DFT results

TiSiO4 in P63mc by rSCAN (remark: doubtful: it includes the strain energy of another functional's geometry) → formation energy -3.1 eV per atom
monoclinic AsBiLi$_{6}$O$_{8}$ in P2 by GGA-PBEsol → mean distance from the Bi site to its 6 nearest neighbours 2.113 Å
hexagonal MoSeTe in P$\bar{6}$m2, (0001) biaxial strain, ε = -1.5% by rVV10 → lowest optical phonon at the zone centre (negative if imaginary) 23.78 cm⁻¹
Sn2GeSiO8 in Cmmm, +1.2% uniaxial strain along [001] by r2SCAN meta-GGA → calculated smallest direct gap 2.090 eV
cubic germanium telluride in Fm$\bar{3}$m by PBE+SOC (remark: doubtful: the gap is so narrow that the bands may be crossed or inverted) → calculated smallest direct gap 0.033 eV
hexagonal AlInO$_{3}$ in P6$_{3}$/mmc by MACE-MPA-0+D3(BJ) (machine-learned potential) (remark: without LO-TO splitting) → highest zone-center phonon frequency 745 cm⁻¹
trigonal AuInO$_{2}$ in P3m1 by MACE-MPA-0 (machine-learned potential) → elastic constant C11 99.64 GPa, elastic constant C12 95.83 GPa, elastic constant C13 27.58 GPa, elastic constant C33 38.94 GPa, elastic constant C44 -1.02 GPa
Th3Al2 in P4/mbm, +1.5% biaxial strain in the (001) plane by r2SCAN meta-GGA → lowest optical phonon at the zone centre (negative if imaginary) 42.36 cm⁻¹